Computed values

Crystal, Case, Functional, Quadrupole coupling eQVzz/h of ⁷⁵As [MHz], Net spin on the atom (in its Voronoi cell) [electrons]
ZB GaAs, "W at an interstitial site (W_i), charge +3, spin 3/2, about Td symmetry, nucleus: As with 4 Ga at 2.44 to 2.45 Å, 8.52 Å from the atom with the most spin, mean of 12 alike", DD-PBE0 on HSE06 geometries, 9.05, 0.003
4H-SiC, "Ti–As defect pair (Ti_Si–As_Si), 4H polytype, charge 0, spin 1/2, on the hexagonal site of Si and the quasi-cubic site of Si, about Cs symmetry, nucleus: As with 4 C at 1.89 to 1.94 Å, part of the defect, 3.2 Å from the atom with the most spin", DD-PBE0 on HSE06 geometries, -33.8, 0.029